Computed values

At the HSE06 hybrid DFT level, Y3CoInS7 [P63] (remark: doubtful: the run may have ended in a false, metastable or unconverged electronic or spin state) shows a net magnetization of 0.08 μB per atom. At the r²SCAN+rVV10 level, Nb3Mo3PbGe [R3] shows a mean atomic volume of 16.9 Å3/atom.